We ran r²SCAN on the complex formed by a silicon-for-aluminum substitution and a beryllium-for-aluminum substitution (Si(Al)–Be(Al)) in zinc-blende AlAs (charge state 0) (remark: such values missed their lab check, which had only other elements; one k-point can split like atoms by about 0.3 eV) and found that its ΔE_B(Al 2p) relative to the perfect crystal (initial state, mean of 4 atoms 3.4 Å from the defect centre) is 0.01 eV, its ΔE_B(Al 2p) relative to the perfect crystal (initial state, mean of 2 atoms 5.2 Å from the defect centre) is -0.14 eV, its initial-state Al 2p BE shift vs. pristine bulk (one atom, 5.9 Å from defect center) is -0.12 eV and its initial-state Al 2p BE shift vs. pristine bulk (one atom, 6.0 Å from defect center) is 0.16 eV.
We ran r²SCAN on the complex formed by a zirconium-for-aluminum substitution and a carbon-for-oxygen substitution (Zr(Al)–C(O)) in sapphire (Al2O3) (charge state -1) (remark: such values missed their lab check, which had only other elements) and found that its initial-state Al 2p BE shift vs. pristine bulk (one atom at 2.2 Å from the defect center, lower-valued of 2 distinct environments there) is -1.21 eV, its Al 2p BE(defective) − BE(pristine), initial state only, single atom, higher-valued of 2 kinds of site at 2.2 Å from the defect centre is -1.11 eV and its initial-state Al 2p BE shift vs. pristine bulk (one atom, 2.6 Å from defect center) is -1.29 eV.